- Hg5Cl4 (C2/m): r²SCAN+rVV10 atomic volume 26.6 A^3/atom